{"compound": "3C-SiC", "system": "substitutional manganese impurity at the silicon site (MnSi), lowest-energy configuration for each charge state", "method": "HSE", "remark": "not checked against measurements", "Fermi level above EV at which the stable charge state changes between 0 and -1, for a hydrostatic volume change of -1.5% [eV]": 1.677, "Fermi level above EV at which the stable charge state changes between 0 and -1, for a hydrostatic volume change of +1.5% [eV]": 1.589, "(0/-1) transition level above the valence band maximum under -2% biaxial (001) in-plane strain, for the lowest-energy orientation [eV]": 1.711, "(0/-1) transition level above the valence band maximum under +2% biaxial (001) in-plane strain, for the lowest-energy orientation [eV]": 1.327, "CTL (0/-1) from the valence band edge at -1% strain, [110] uniaxial loading, most favourable orientation [eV]": 1.595, "CTL (0/-1) from the valence band edge at +1% strain, [110] uniaxial loading, most favourable orientation [eV]": 1.575}
{"compound": "θ-Al2O3", "system": "oxygen vacancy complexed with a substitutional fluorine impurity at the oxygen site (VO–FO), lowest-energy configuration for each charge state", "method": "HSE", "remark": "the supercell may bias an open shell's anisotropy; not checked against measurements", "Fermi level above EV at which the stable charge state changes between +1 and 0, for a hydrostatic volume change of -1.5% [eV]": 5.811, "Fermi level above EV at which the stable charge state changes between +1 and 0, for a hydrostatic volume change of +1.5% [eV]": 5.741, "defect level E(+1/0) − Ev, (001) biaxial strain of -2% [eV]": 5.765, "(+1/0) charge transition level above the VBM at -1% strain under uniaxial stress along [100] [eV]": 5.775, "(+1/0) charge transition level above the VBM at +1% strain under uniaxial stress along [100] [eV]": 5.781}
{"compound": "ordered Hf0.5Zr0.5O2", "space_group": "Pc", "system": "substitutional strontium impurity at the hafnium site (SrHf), atomically ordered alloy, global-minimum geometry for each charge state q", "method": "HSE", "remark": "not checked against measurements", "Fermi level above EV at which the stable charge state changes between 0 and -2, for a hydrostatic volume change of -1.5% [eV]": 1.199, "Fermi level above EV at which the stable charge state changes between 0 and -2, for a hydrostatic volume change of +1.5% [eV]": 1.197, "defect level E(0/-2) − Ev, (001) biaxial strain of -2% [eV]": 1.251, "defect level E(0/-2) − Ev, (001) biaxial strain of +2% [eV]": 1.146, "(0/-2) charge transition level above the VBM at -1% strain under uniaxial stress along [100] [eV]": 1.170, "(0/-2) charge transition level above the VBM at +1% strain under uniaxial stress along [100] [eV]": 1.220}
{"compound": "HfO2", "space_group": "Pca21", "system": "substitutional titanium impurity at the hafnium site complexed with a substitutional nitrogen impurity at the oxygen site (TiHf–NO), lowest-energy configuration for each charge state", "method": "HSE", "remark": "not checked against measurements", "Fermi level above EV at which the stable charge state changes between +3 and +1, for a hydrostatic volume change of -1.5% [eV]": 1.945, "Fermi level above EV at which the stable charge state changes between +3 and +1, for a hydrostatic volume change of +1.5% [eV]": 1.996, "defect level E(+3/+1) − Ev, (001) biaxial strain of -2% [eV]": 1.873, "defect level E(+3/+1) − Ev, (001) biaxial strain of +2% [eV]": 2.048, "(+3/+1) charge transition level above the VBM at -1% strain under uniaxial stress along [100] [eV]": 1.934, "(+3/+1) charge transition level above the VBM at +1% strain under uniaxial stress along [100] [eV]": 2.002}